Computed values

[r²SCAN+U] MnInBF₆ in #5: volume = 17.7 Å³/atom
[r2SCAN] In₃Pt₁₂Ti in #123: density of states at the Fermi energy including spin-orbit interaction = 0.59 per eV per atom
[r2SCAN] In₃AuPdSc₃ in #174: resistivity–mean free path product along the worst axis = 24.3 ×10⁻¹⁶ Ω m²
[r²SCAN+rVV10] Cs₂SbBr₅ in #107: energy above the convex hull = 27 meV per atom, cohesion energy = 2.88 eV per atom, theoretical density = 4.18 g/cm3, formation energy E_f calculated with spin–orbit coupling (SOC) = -1.405 eV per atom [experiment: Cs2SbBr5 (phase not stated): formation enthalpy -264.5 kcal/mol (298 K)]
[r²SCAN+rVV10] Rb2RaO2 in P21/c: electric field gradient (EFG) V_zz at radium nuclei = 40.7 ×10²¹ V/m², electric field gradient asymmetry η at the radium nucleus = 0.48
[r²SCAN+rVV10 shifted to the HSE06 gap] In₂BrCl in #38: index of refraction along a at a wavelength of 589 nm = 3.38, index of refraction for b-polarized light (589 nm) = 2.73, n (E ∥ c, λ = 589 nm) = 3.00
[r2SCAN] Al₅Ir₆Mg in #71 (remark: metallic, and in good metals electrons carry most of the heat): bulk modulus divided by modulus of rigidity = 1.68, longitudinal wave velocity = 5.62 km s⁻¹, transverse acoustic velocity = 3.24 km s⁻¹, average elastic wave velocity v_m = 3.60 km s⁻¹, Debye temperature (Θ_D) = 449 K, glass limit of κ_lat = 1.2 W/m-K
[r2SCAN] AlZn₂Pt₂RhZr₃ in #38: shear modulus = 45.4 GPa, tensile modulus = 124 GPa, Poisson's ratio ν = 0.37, theoretical density = 9.86 g/cm3, bulk modulus −V(∂P/∂V) = 156 GPa, Ranganathan–Ostoja-Starzewski anisotropy index = 1.9